Simulation summary

HfI2Cl (Ama2) | rev-vdW-DF2 (remark: doubtful) | density of states within about 0.4 eV of the Fermi level 0.501 states/eV per atom
TaMoCu3Ni3 (P-6m2), 1 + 1 superlattice | DFT (r2SCAN) | formation energy 0.1 eV per atom
SrCuAlN (No. 129) | TPSS (remark: doubtful: it includes the strain energy of another functional's geometry) | formation energy -0.5 eV per atom
VPd2Pt2 (No. 83), superlattice, 1/1 stacking | DFT (PBEsol) | formation energy -0.3 eV per atom
CsRbCu2SSe (No. 8), superlattice, 2/2 stacking | hybrid DFT (HSE06) | formation energy -0.9 eV per atom
Y2Co3RuSi4 (No. 115) | DFT (PBEsol) (remark: doubtful) | largest spin moment on one atom 0.106 μB
ScBi (P63/mmc) | MACE-MPA-0 (machine-learned potential) | formation energy -0.7 eV per atom
Ba2Sr2SbBiO (No. 8), superlattice, 2/2 stacking | DFT (r2SCAN) | computed band gap 1.2 eV
MoWIrCo (No. 123), superlattice, 1/1 stacking | DFT (PBEsol) | volume 14 Å³ per atom
La2Ni2Sn2SiGe (No. 38), superlattice, 1/1 stacking | DFT (PBEsol) | formation energy -0.8 eV per atom
Li2MnBr2Cl2 (No. 65), superlattice, 1/1 stacking | DFT (PBEsol) | formation energy -1.4 eV per atom
YNiPtB2C (Cmmm), 2 + 2 superlattice | hybrid DFT (HSE06) | computed band gap 0.0 eV